We ran PET-OMat-S (machine-learned potential) on ordered GeS0.4Te0.6 (#8) (remark: without LO-TO splitting) and found that its top optical phonon is 252 cm⁻¹.

We ran GAM on MgHg2ZnSe4 (#160) and found that its volume is 29 Å³ per atom.

When CGeSi4 (P3m1) is calculated with DFT (PBEsol), the volume is 17 Å³ per atom.

When KH3N3C3O3Cl (#160) is calculated with r2SCAN meta-GGA, the energy of formation is -0.9 eV per atom.

We ran DFT (PBEsol) on CoSi (#62) and found that its density of states within about 0.2 eV of the Fermi level is 0.607 states/eV per atom.

We ran r2SCAN meta-GGA on ScRhPt2 (#123) (uniaxial strain ∥ [100]: +1%) and found that its lattice constant c is 3.984 Å, its density is 14.46 g/cm³, its mean distance to the nearest neighbour is 2.785 Å, its shortest distance from Pt to its first shell of neighbours is 2.785 Å, its longest distance from Pt to its first shell of neighbours is 2.810 Å and its mean transverse strain is -0.328 %.

We ran DSH on SnGe2SiO8 (#71) and found that its theoretical band gap is 5.6 eV.

We ran DFT (PBEsol) on BaMgSe2 (#63) (remark: without LO-TO splitting) and found that its top optical phonon is 317 cm⁻¹.

When ScGaF6 (#225) is calculated with PET-MAD-S 1.6 (machine-learned potential), the lowest optical phonon at the zone centre (negative if imaginary) is -56.55 cm⁻¹.

We ran DFT (PBEsol) on Pb2MgS3 (#164) and found that its elastic Debye temperature is 262.9 K.

When CdHg2Zn3Se6 (#156) is calculated with DFT (PBEsol), the lowest optical phonon at the zone centre (negative if imaginary) is 18.64 cm⁻¹, the mean lattice thermal conductivity at 300 K is 1.190 W/(m K), the lattice thermal conductivity across the c axis at 300 K is 1.542 W/(m K) and the mean lattice thermal conductivity at 300 K with a single isotope of each element is 1.216 W/(m K).

We ran r2SCAN meta-GGA on Zn4SiGeO8 (#216) and found that its lattice constant a is 8.237 Å, its density is 5.826 g/cm³ and its mean distance to the nearest neighbour is 1.820 Å.

When Si3C (C2/m) (-1.5% biaxial strain in the (001) plane) is calculated with DFT-LDA, the volume is 14 Å³ per atom.

When Ba4PoTe3 (#221) is calculated with DFT (PBEsol), the lowest optical phonon at the zone centre (negative if imaginary) is 35.94 cm⁻¹, the mean electronic relative permittivity is 6.466, the long-wavelength refractive index (mean over directions) is 2.543 and the birefringence (extraordinary less ordinary index) is 0.000.

When ZnAl2SeTe3 (#1) ([001] axis strained by -2.25%, remaining dimensions unchanged) is calculated with RS-DDH, the theoretical smallest direct gap is 2.575 eV.

We ran r2SCAN+SOC on CsLiPtF6 (#149) (remark: doubtful) and found that its mean electron mass is 5.20 electron masses.

When ScGaAlN3 (#107) (uniaxial strain ∥ [001]: +0.8%) is calculated with DFT (PBEsol), the volume is 10 Å³ per atom.

When Na2AlGaTe4 (I-42m) is calculated with WC, the lowest optical phonon at the zone centre (negative if imaginary) is 65.13 cm⁻¹.

When AcLaTl2Se4 (#10) is calculated with MACE-MPA-0 (machine-learned potential), the volume is 34 Å³ per atom.

We ran r2SCAN meta-GGA on Au2CdSnS3Se (#8) (constrained to the Ag2CdSnS3Se lattice) (remark: without LO-TO splitting) and found that its top optical phonon is 356 cm⁻¹.

When LaGa2Al2 (#139) is calculated with r2SCAN meta-GGA, the volume is 20 Å³ per atom.

When SrMg2N2 (#164) (uniaxial strain ∥ [1-100]: +0.75%) is calculated with r2SCAN meta-GGA, the volume is 14 Å³ per atom.

When TiMo2Ru (#139) is calculated with HSE06 hybrid DFT (remark: doubtful: it includes the strain energy of another functional's geometry), the energy of formation is -0.3 eV per atom.

We ran HSE06 hybrid DFT on Cs4In4PoTe3 (#107) (remark: doubtful: the gap is so narrow that the bands may be crossed or inverted) and found that its theoretical smallest direct gap is 0.536 eV.

We ran DFT (PBEsol) on Mg3NSb (Pm-3m) (remark: without LO-TO splitting) and found that its top optical phonon is 453 cm⁻¹.

When MgGaAlO4 (#160) is calculated with r2SCAN meta-GGA, the density is 4.348 g/cm³, the mean distance to the nearest neighbour is 1.906 Å, the lattice constant a is 3.124 Å, the lattice constant c is 25.07 Å and the mean distance from the Ga site to its 6 nearest neighbours is 2.052 Å.

When HfTaTi2N2 (#6) is calculated with DFT (PBEsol), the lowest optical phonon at the zone centre (negative if imaginary) is 89.47 cm⁻¹, the electron-phonon coupling constant λ is 0.378 and the electrons' mean free path at 300 K is 4.693 nm.

When B3N2P (I-4m2) is calculated with GFN1-xTB (tight binding) (remark: doubtful), the hole mass (harmonic mean over directions) is 0.464 m_e.

When MoW2N6 (#21) (at 1 gigapascals) is calculated with r2SCAN meta-GGA, the lattice constant a is 5.788 Å, the lattice constant b is 10.00 Å, the lattice constant c is 6.370 Å, the density is 4.933 g/cm³, the mean distance to the nearest neighbour is 1.835 Å and the shortest distance from Mo to its first shell of neighbours is 1.832 Å.

We ran r2SCAN meta-GGA on Sr2CuGa3 (#187) and found that its density of states within about 0.2 eV of the Fermi level is 0.669 states/eV per atom, its Drude plasma energy (mean over directions) is 4.531 eV, its Drude plasma energy (in the basal plane) is 5.393 eV, its Drude plasma energy (along c) is 1.851 eV, its resistivity times mean free path, ρλ (mean over directions) is 14.16 10⁻¹⁶ Ω m² and its resistivity times mean free path, ρλ (in the basal plane) is 10.61 10⁻¹⁶ Ω m².

When Zn2Pt5Cu (#139) (constrained to the Mg2Pt5Cu lattice) is calculated with r2SCAN meta-GGA, the resistivity from phonons at 300 K (in the basal plane) is 13.02 μΩ cm, the resistivity from phonons at 300 K (along c) is 13.96 μΩ cm, the electron-phonon coupling constant λ is 0.420 and the electrons' mean free path at 300 K is 8.166 nm.

When Ca6SnO8 (#225) is calculated with MS1, the theoretical band gap is 3.7 eV.